DFT results

crystal; system; theory; remark; adsorption energy (negative if bound) [eV]
N2O on amorphous SiO2 with 4.1 OH/nm²; coverage 0.69 per nm², intact; r2SCAN+rVV10; "this method missed its lab check; one small patch, and a learned potential made the glass; the surface is metastable, as it has a lower form"; -0.39